DFT results

compound  space group  method  result
KLaTi2O6  Amm2  r2SCAN+D3(BJ)-ATM  calculated widest gap near the Fermi level 2.325 eV; calculated gap between filled and empty levels 2.325 eV
B4PN3  P-43m  PBE  mean electron mass 0.35 m_e